When an unsupported ($\bar{1}$11) nanosheet comprising 6 cationic layers of m-ZrO$_{2}$ (P21/c) (H$_{2}$O-covered faces (2 per face), doped with 2 Y on Zr sites and 1 O vacancy per 44 Å² cell, dopants one cation layer below the surface) is calculated with r2SCAN on r2SCAN+rVV10 geometries (remark: not checked against measurements; sensitive to the arrangement of H), the change in vacuum-level offset upon doping (face nearer the dopants minus far face) is -0.39 eV.
When a freestanding Hf$_{0.5}$Zr$_{0.5}$O$_{2}$ membrane with (001) faces and 6 cation layers, derived from the polar oIII polymorph (Pca2_1) (polar c axis, alternate Hf and Zr layers, 1 × 2 in-plane cell, OH⁻/H⁺ passivation (2 of each, OH⁻ on the positive face, H⁺ on the negative face), 2 Nd-for-Hf substitution and 1 O vacancy per 53 Å² cell, dopants in the outermost cation plane at the negative face) is calculated with r2SCAN+rVV10 (remark: not checked against measurements; sensitive to the arrangement of H), the doping-induced change in the vacuum level difference (positive polar surface minus negative polar surface) is 0.39 eV.
We ran r2SCAN+rVV10 on an unsupported ($\bar{1}$11) nanosheet comprising 6 cationic layers of m-Hf$_{0.5}$Zr$_{0.5}$O$_{2}$ (P21/c) (Hf and Zr in alternate planes, with 2 H2O taken up on each face, doped with 1 La for Hf and 1 interstitial H per 44 Å² cell, dopants in the outermost cation layer at the face with the higher vacuum level before doping) (remark: not checked against measurements; sensitive to the arrangement of H) and found that its ΔE$_{vac}$(doped) − ΔE$_{vac}$(undoped), both taken as the originally higher-E$_{vac}$ face minus the originally lower one is -0.22 eV.
When a freestanding Hf$_{0.5}$Zr$_{0.5}$O$_{2}$ membrane with (100) faces and 6 cation layers, derived from the polar oIII polymorph (Pca2_1) (polarization parallel to c, Hf–Zr alternating plane stacking, 1 by 2 cell, uncovered surfaces, 2 Ga for Hf with 1 O vacancy per 51 Å² of cell area, dopants mid-slab) is calculated with r2SCAN+rVV10 (remark: not checked against measurements; the doped film is only metastable; its sign can depend on which middle layer the dopants took), the ΔE$_{vac}$(doped) − ΔE$_{vac}$(undoped), both taken as the originally higher-E$_{vac}$ face minus the originally lower one is 0.68 eV.